| Crystal | Space group | System | Functional | Result |
|---|---|---|---|---|
| PtTe | R3̄m | uniaxial strain ∥ [11̄00]: +1.2% | rVV10 | density of states within about 0.2 eV of the Fermi level 0.515 states/eV per atom; mean Fermi velocity 7.321 10⁵ m/s; energy relative to the unstrained cell 0.858 meV/atom; uniaxial stress, positive in tension 0.918 GPa |
| Zr₃CuPd₂Al₃ | P6̄2m | - | r2SCAN | density of states within about 0.2 eV of the Fermi level 0.473 states/eV per atom |
| HfNiCuIn | F4̄3m | - | r2SCAN | density of states within about 0.2 eV of the Fermi level 0.395 states/eV per atom; mean Fermi velocity 4.598 10⁵ m/s; Drude plasma energy (mean over directions) 3.885 eV; resistivity times mean free path, ρλ (mean over directions) 16.34 10⁻¹⁶ Ω m² |
| CoCu₅ | Cmmm | - | r2SCAN+SOC | density of states within about 0.2 eV of the Fermi level 0.346 states/eV per atom; largest spin moment on one atom 1.822 μB; largest orbital moment on one atom, in size 0.071 μB |
| LaCuZnAl₂ | I4̄m2 | constrained to the LaAuZnAl₂ lattice | SOGGA | density of states within about 0.2 eV of the Fermi level 0.449 states/eV per atom |
| Zr₆HfAl | P6̄m2 | - | rev-vdW-DF2 | density of states within about 0.2 eV of the Fermi level 0.809 states/eV per atom |
| ZnTl₂ | I4/mcm | constrained to the ZnIn₂ lattice | vdW-DF-cx | density of states within about 0.2 eV of the Fermi level 0.371 states/eV per atom |
| ZrAuCu₄ | F4̄3m | ε_biax = +1.6% in the (111) plane | mBEEF | density of states within about 0.2 eV of the Fermi level 0.520 states/eV per atom; energy relative to the unstrained cell 4.251 meV/atom; mean in-plane stress, positive in tension 3.854 GPa |
| HfNbP | P6̄2m | - | HSE12 | density of states within about 0.2 eV of the Fermi level 0.707 states/eV per atom |
| ordered Sn₀.₅Ge₀.₅ | P4/nmm | - | HSE12s | density of states within about 0.2 eV of the Fermi level 0.463 states/eV per atom; mean Fermi velocity 11.72 10⁵ m/s |
| ZrNi₄Ag | F4̄3m | ε_biax = +2.4% in the (001) plane | HSE06 | density of states within about 0.2 eV of the Fermi level 0.404 states/eV per atom |
| Sc₃Ag₂Zn₃ | P6̄2m | - | HSE12s | density of states within about 0.2 eV of the Fermi level 0.684 states/eV per atom |
| Zr₃S₄Te₂ | P3̄m1 | at p = 1.5 GPa | vdW-DF-cx | density of states within about 0.2 eV of the Fermi level 0.256 states/eV per atom |
| CsCl-type CoHf | - | constrained to the CoIn lattice | WC | density of states within about 0.2 eV of the Fermi level 1.081 states/eV per atom; mean Fermi velocity 3.808 10⁵ m/s; spin polarisation near the Fermi level -13.83 %; largest spin moment on one atom 0.488 μB |
| TiRu₂IrAl₂ | Cmmm | - | optB88-vdW | density of states within about 0.2 eV of the Fermi level 0.351 states/eV per atom |
| BaCu₂AlS₄ | I4̄2m | - | vdW-DF-C09 | density of states within about 0.2 eV of the Fermi level 0.448 states/eV per atom |